First-principles data

[PET-OMat-S (machine-learned potential)] V4InGeN2 (P-6m2): ΔH_f = -0.70 eV atom⁻¹
[GGA-PBEsol] Ta₂W₂Re (I4mm): D(E) averaged from about 0.2 eV below to about 0.2 eV above E_F = 0.340 states/eV per atom, arithmetic mean of the Voigt and Reuss shear moduli = 131.5 GPa, VRH Young's modulus = 342.5 GPa, elastic constant C11 = 480.4 GPa, elastic constant C12 = 201.0 GPa, elastic constant C13 = 190.6 GPa